- LaRh$_{3}$In$_{2}$ (P6/mmm, No. 191): DFT (r2SCAN) cell volume per atom 21 A^3/atom
- NaTl$_{2}$CdCl$_{5}$ (Cmc2$_{1}$, No. 36): r²SCAN+rVV10 cell volume per atom 27 A^3/atom
- C$_{12}$H$_{10}$F$_{3}$N$_{3}$O (P$\bar{1}$, No. 2): r²SCAN+rVV10 cell volume per atom 10 A^3/atom
- PrRh2Si2 (I4/mmm): DFT (r2SCAN) cell volume per atom 17 A^3/atom
- La$_{3}$IrSi$_{2}$ (Pnma, No. 62): DFT (r2SCAN) cell volume per atom 26 A^3/atom
- W3GaAl3Ge2 (C2): DFT (r2SCAN) cell volume per atom 15 A^3/atom
- HfPd$_{5}$In$_{2}$ (I4/mmm, No. 139): DFT (r2SCAN) cell volume per atom 17 A^3/atom
- Mg$_{5}$Ir$_{2}$Cu (Pbam, No. 55): DFT (r2SCAN) cell volume per atom 16 A^3/atom
- Sr$_{2}$Pt$_{4}$Al$_{3}$ (Cmce, No. 64): DFT (r2SCAN) cell volume per atom 19 A^3/atom
- Li3YbSb2 (P-3m1): DFT (r2SCAN) cell volume per atom 21 A^3/atom
- CsRbAu$_{2}$ (Amm2, No. 38): DFT (r2SCAN) cell volume per atom 38 A^3/atom
- YTeAt (Pmmn, No. 59): r²SCAN+rVV10 cell volume per atom 39 A^3/atom
- Mg$_{3}$Co$_{3}$Si$_{8}$ (F$\bar{4}$3m, No. 216): DFT (r2SCAN) cell volume per atom 14 A^3/atom
- PrIrGe (Pnma, No. 62): DFT (r2SCAN) cell volume per atom 20 A^3/atom
- CoPtZnAl (F$\bar{4}$3m, No. 216): DFT (r2SCAN) cell volume per atom 13 A^3/atom
- HfOsIrGa (F$\bar{4}$3m, No. 216): DFT (r2SCAN) cell volume per atom 15 A^3/atom